Task: estimate the MACE-MPA-0 (machine-learned potential) result for hexagonal SiSn (P6̄m2, No. 187) ((0001) biaxial strain, ε = +1.6%).
Answer: E_strained − E_unstrained 4.756 meV per atom and average in-plane stress (σ_xx + σ_yy)/2 (tensile > 0) 1.659 GPa

Q: What does SevenNet-l3i5 (machine-learned potential) give for tetragonal NbPtAl₂ (P4/mmm, No. 123) (+0.75% uniaxial strain parallel to [001])?
A: The E_strained − E_unstrained is 0.144 meV per atom and the uniaxial stress (+ tensile, − compressive) is 0.397 GPa.

Q: What does PET-MAD-S 1.6 (machine-learned potential) give for Ga2Al2N3As (P3m1) (+2% biaxial strain in the (0001) plane)?
A: The E_strained − E_unstrained is 8.281 meV per atom and the average in-plane stress (σ_xx + σ_yy)/2 (tensile > 0) is 4.943 GPa.

Q: What does DFT-PBEsol give for InAl3Sb4 (I-42m) (-2% biaxial strain in the (100) plane)?
A: The E_strained − E_unstrained is 5.903 meV per atom and the average in-plane stress (σ_xx + σ_yy)/2 (tensile > 0) is -1.590 GPa.

Q: What does AM05 give for orthorhombic InGa₃As₄ (Pmm2, No. 25) ((010) biaxial strain, ε = +0.5%)?
A: The E_strained − E_unstrained is 0.515 meV per atom and the average in-plane stress (σ_xx + σ_yy)/2 (tensile > 0) is 0.635 GPa.

Q: What does r2SCAN+rVV10 give for K2YO6I (Fm-3m) (+2% biaxial strain in the (001) plane)?
A: The E_strained − E_unstrained is 9.377 meV per atom and the average in-plane stress (σ_xx + σ_yy)/2 (tensile > 0) is 5.703 GPa.

Task: estimate the DFT (r2SCAN) result for rhombohedral Cd₃ZnSTe₃ (R3m, No. 160) (+3% (112̄0) biaxial strain, out-of-plane dimension fixed).
Answer: E_strained − E_unstrained 17.41 meV per atom and average in-plane stress (σ_xx + σ_yy)/2 (tensile > 0) 2.808 GPa

Task: estimate the DFT (r2SCAN) result for tetragonal Cu₂ZnGeTe₄ (I4̄2m, No. 121) (ε = +1.5% along [100], all other strain components zero).
Answer: E_strained − E_unstrained 1.441 meV per atom and uniaxial stress (+ tensile, − compressive) 1.115 GPa

Q: What does DFT (LDA) give for rhombohedral MgCd₃S₂Se₂ (R3m, No. 160) ((0001) biaxial strain, ε = +2%)?
A: The E_strained − E_unstrained is 6.461 meV per atom and the average in-plane stress (σ_xx + σ_yy)/2 (tensile > 0) is 2.534 GPa.

Q: What does PET-MAD-S 1.6 (machine-learned potential) give for hexagonal CaAuAs (P6̄m2, No. 187) (+3% uniaxial strain parallel to [11̄00])?
A: The E_strained − E_unstrained is 4.940 meV per atom and the uniaxial stress (+ tensile, − compressive) is 2.298 GPa.

Task: estimate the PET-OMAD-S (machine-learned potential) result for PtIn2 (Fm-3m) (+2.4% biaxial strain in the (111) plane, other dimensions held).
Answer: E_strained − E_unstrained 15.64 meV per atom and average in-plane stress (σ_xx + σ_yy)/2 (tensile > 0) 4.574 GPa

Q: What does rigid-ion Morse (force field) give for Sr3CaO4 (Pm-3m) (+1% uniaxial strain along [001], other dimensions held)?
A: The E_strained − E_unstrained is 0.897 meV per atom and the uniaxial stress (+ tensile, − compressive) is 1.735 GPa.

Task: estimate the DFT (r2SCAN) result for paratellurite (TeO₂) (-1.2% uniaxial strain parallel to [100]).
Answer: E_strained − E_unstrained 0.063 meV per atom and uniaxial stress (+ tensile, − compressive) -0.119 GPa

Task: estimate the DFT-PBEsol result for PbCdSn2Se4 (P2/m) (+1.5% uniaxial strain along [100]).
Answer: E_strained − E_unstrained 0.889 meV per atom and uniaxial stress (+ tensile, − compressive) 0.741 GPa

Q: What does DFT-PBEsol give for monoclinic Sn₃Si₅GeC₃ (Cm, No. 8) ((001) biaxial strain, ε = -1.5%)?
A: The E_strained − E_unstrained is 6.255 meV per atom and the average in-plane stress (σ_xx + σ_yy)/2 (tensile > 0) is -3.688 GPa.

Q: What does DFT-PBEsol give for chalcopyrite CdSnAs₂ (+3% uniaxial strain parallel to [110])?
A: The E_strained − E_unstrained is 4.937 meV per atom and the uniaxial stress (+ tensile, − compressive) is 1.866 GPa.